First-principles data

Compound, Space group, Theory, Remark, Result
Li5AuO2Te, P4/mmm, r2SCAN, doubtful, direction-averaged hole mass mh (harmonic mean) 0.467 m_0
NbNiCo4, F-43m, LDA, -, density of states N(E) averaged over approximately EF ± 0.2 eV 1.837 states/eV per atom; spin polarisation of the electronic states near the Fermi level -66.19 %; highest spin magnetic moment among all atomic sites 0.983 μB
Tl2SeSO5, "P1, No. 1", r2SCAN, -, volume per atom 19.1 A^3/atom
Cs6OTeS, P3m1, r2SCAN+D4, -, maximum zone-centre vibrational frequency of the computational cell 232.6 cm⁻¹
SbLaO3, "R3m, No. 160", r2SCAN, -, CBM effective mass 0.77 m_0
HfPt2Se5Te, "Cm, No. 8", rVV10, doubtful: the gap is so narrow that the bands may be inverted, CBM effective mass 0.93 m_0
Ga2Al5N7, R3m, revTPSS, -, calculated minimum direct band gap 2.701 eV
TlCdRhI6, "P312, No. 149", PET-MAD-S 1.6 (machine-learned potential), -, heat of formation -0.67 eV per atom
In4Al4NAs7, "R3m, No. 160", HSE06, -, heat of formation -0.39 eV per atom
Zr2PtS4Se2, "C2/m, No. 12", HSE06+D3(BJ), -, volume per atom 20.9 A^3/atom
ZrNbN2, "P4/mmm, No. 123", PBEsol, -, wavenumber of the lowest-lying optical phonon at the Brillouin zone centre (negative if imaginary) 160.5 cm⁻¹
RuGe, "Pnma, No. 62", rev-vdW-DF2, -, volume per atom 15.2 A^3/atom
Mg4HfSnO8, F-43m, PBEsol, doubtful, direction-averaged hole mass mh (harmonic mean) 1.013 m_0
Pb2S3, "C2/m, No. 12", BEEF-vdW, doubtful, volume per atom 29.2 A^3/atom
Pt2Cu3, "R-3m, No. 166", PBEsol, -, incompressibility 217 GPa
Ga7P6Sb, "R3m, No. 160", r2SCAN, doubtful: the gap is so narrow that the bands may be inverted, CBM effective mass 0.20 m_0